Computed values

We ran GGA-PBEsol on ordered Ge$_{1.5}$Si$_{1.5}$N$_4$ (space group P$\bar{6}$, no. 174) (-1.6% biaxial strain in the (0001) plane) (remark: doubtful) and found that its m$_h$* (harmonic average over directions) is 1.345 m₀.

When the Ca-Ga compound CaGa$_2$ (space group P6$_3$/mmc, no. 194) is calculated with GGA-PBEsol, the lowest zone-center optical phonon frequency (negative if imaginary) is 110.0 1/cm.

When the manganese cobalt copper antimonide Mn$_2$CoCuSb$_2$ (space group R3m, no. 160) is calculated with PET-OMat-S (machine-learned potential), the mean atomic volume is 18 Å³/atom.

When BST50 (space group Amm2, no. 38) (+1.2% biaxial strain in the (001) plane) is calculated with SevenNet-l3i5+D3(BJ) (machine-learned potential), the lowest zone-center optical phonon frequency (negative if imaginary) is -147.4 1/cm.

We ran SCAN on delta-HAlO$_2$ (space group Pmn2$_1$, no. 31) (at 5 GPa) and found that its calculated energy band gap is 7.3 eV.

We ran r²SCAN on the manganese vanadium oxide MnVO$_3$ (space group R3c, no. 161) (remark: doubtful: it relaxed to a cell whose proportions differ from the given one's by over 8%) and found that its average DOS within approximately ±0.2 eV of the Fermi level is 0.599 states/eV per atom, its DOS spin polarization near E$_F$ is -23.82 % and its largest on-site spin moment is 3.409 μB.

We ran PET-MAD-S 1.6 (machine-learned potential) on TiGe$_3$Si$_2$N$_8$ (space group Pm, no. 6) and found that its mean atomic volume is 12 Å³/atom.

When the niobium chromium nitride NbCrN$_2$ (space group P4/mmm, no. 123) (+1.5% uniaxial strain along [100]) is calculated with GGA-PBEsol, the average DOS within approximately ±0.2 eV of the Fermi level is 0.465 states/eV per atom, the average band velocity magnitude at E$_F$ is 5.821 10⁵ m/s, the DOS spin polarization near E$_F$ is 5.01 %, the largest on-site spin moment is 2.397 μB and the applied uniaxial stress (σ > 0 for tension) is 5.857 GPa.

Experimentally, Ge2Sb2Te5 (amorphous) has an optical gap of 0.7 eV (approximate). We ran PW91 on GST-225 (space group P1, no. 1) (P1 order with 44% unlike pairs) and found that its calculated energy band gap is 0.3 eV.

We ran GGA-PBE on the Rh-Pt-Cu compound RhPtCu$_6$ (space group P$\bar{6}$m2, no. 187) and found that its formation enthalpy is 0.0 eV per atom.

We ran GGA-PBE on the barium calcium titanium oxide BaCaTi$_2$O$_6$ (space group P4/mmm, no. 123) (P4/mmm order with 67% unlike pairs) (remark: doubtful: it includes the strain energy of another functional's geometry) and found that its ΔE relative to the Fm$\bar{3}$m configuration is -6.618 meV atom⁻¹.

We ran SevenNet-l3i5 (machine-learned potential) on the Ir-Zn-Ga compound Ir$_2$ZnGa$_2$ (space group I4/mmm, no. 139) and found that its mean atomic volume is 16 Å³/atom.

When Ce$_2$NAs (space group P3m1, no. 156) is calculated with r²SCAN, the largest on-site spin moment is 0.877 μB.

We ran GGA-PBE on the Hf-Zr-Sn compound Hf$_3$Zr$_4$Sn (space group Pmm2, no. 25) (+1.5% uniaxial strain along [001]) and found that its calculated energy band gap is 0.0 eV.

When zinc-blende boron antimonide is calculated with rev-vdW-DF2, the polycrystalline shear modulus in the Voigt-Reuss-Hill approximation is 84.34 GPa, the Hill Young's modulus E$_H$ is 195.8 GPa, the elastic stiffness constant C$_{11}$ is 181.0 GPa, the elastic stiffness constant C$_{12}$ is 53.68 GPa and the elastic stiffness constant C$_{44}$ is 101.8 GPa.

When tantalum mononitride (space group P6$_3$/mmc, no. 194) (on the lattice of MoN) is calculated with GGA-PBEsol, the lowest zone-center optical phonon frequency (negative if imaginary) is 120.9 1/cm.